Computed values

We ran r2SCAN+rVV10 on RbLiPb2Te3 in R3m (gap: own, wavelength: 589, thickness: 500) and found that its calculated energy of the absorption threshold above the fundamental gap is 0.06 eV, its calculated Kane parameter Ep for the transition across the lowest direct bandgap is 2.00 eV, its spread of the absorption onset energy E_onset between polarisations is 0.00 eV, its linear absorption coefficient at a wavelength of 589 nm is 7.61 per μm, its maximum theoretical power conversion efficiency (PCE) of a solar absorber layer 500 nm thick is 26.1 % and its refractive index at a wavelength of 589 nm is 4.65.
When orthorhombic CaSiN2 in Pna2_1 (gap: HSE06, wavelength: 589, thickness: 500) is calculated with an independent-particle absorption spectrum (r2SCAN+rVV10, shifted to HSE06's gap), the calculated energy of the absorption threshold above the fundamental gap is 0.27 eV, the refractive index at a wavelength of 589 nm is 2.11 and the 589 nm birefringence is 0.019.
We ran an independent-particle absorption spectrum (r2SCAN, shifted to HSE06's gap) on orthorhombic AuYBaTe3 in Cmcm (gap: HSE06, wavelength: 589, thickness: 500) and found that its calculated energy of the absorption threshold above the fundamental gap is 0.67 eV, its refractive index at a wavelength of 589 nm is 3.44 and its 589 nm birefringence is 0.132.
When orthorhombic YBaLiTe3 in Cmcm (gap: HSE06, wavelength: 589, thickness: 500) is calculated with an independent-particle absorption spectrum (r2SCAN, shifted to HSE06's gap), the calculated energy of the absorption threshold above the fundamental gap is 0.63 eV, the refractive index at a wavelength of 589 nm is 2.93 and the 589 nm birefringence is 0.211.